Calculated properties

compound	space group	case	functional	volume [Å³/atom]
monoclinic As₂W	C2/m	-	DFT (r2SCAN)	17.0
orthorhombic Al₃AsGa₂P₄	Imm2	ε_biax = -1.2% in the (010) plane	DFT (PBEsol)	20.4
cubic SnTa	P2₁3	-	PET-OMAD-S (machine-learned potential)	19.5
monoclinic B₂BaMgS₆Sr	Cm	ε_biax = -1% in the (100) plane	DFT (PBEsol)	20.9
monoclinic CdSe₃TeZn₃	Pm	-	PET-MAD-S 1.6 (machine-learned potential)	25.5
cubic InIrOsTi	F4̄3m	-	r2SCAN+rVV10	15.6
tetragonal Al₃Ru₄Ti	I4/mmm	-	DFT (PBEsol)	13.4
cubic AgBaCuSr	F4̄3m	-	HISS	32.0
tetragonal CoCu₂NPd	P4/mmm	ε_biax = -1.5% in the (001) plane	AM05	10.7
CSi5	P3m1	-	DFT (PBEsol)	16.5
TaNbZn	P4/nmm	-	SG4	16.6
Cd4S3Se	Pmm2	-	DFT (PBEsol)	25.5